When interstitial Fe in α-Al2O3 (R-3c) (charge +1, spin 3/2, about Ci symmetry, nucleus: Al with 6 O at 1.84 to 1.98 Å, 3.68 Å from the atom with the most spin, mean of 2 alike) is calculated with PBEsol on HSE06 geometries (remark: the isotropic part lacks core polarization), the ²⁷Al isotropic hyperfine coupling constant is 3.94 MHz and the ²⁷Al dipolar hyperfine coupling b (A_∥ = a_iso + 2b) is 0.56 MHz.